First-principles data

Task: estimate the DFT-r2SCAN result for a Zn atom (bonded to 3 O; to 4 O without the defect; 1.62 Å from the defect) at an O vacancy (charge 0; the missing O was bonded to 1 Ga and 2 Zn; nearest metals Ga at 1.5 Å, Zn at 1.6 Å, Zn at 1.8 Å, Zn at 2.9 Å and Zn at 3.8 Å) in amorphous gallium zinc oxide with an atomic Ga:Zn ratio of 1:1 (remark: such values missed their lab check; a learned potential made the glass).
Answer: zinc-67 quadrupolar coupling C_Q 16.5 MHz and electric field gradient asymmetry parameter 0.69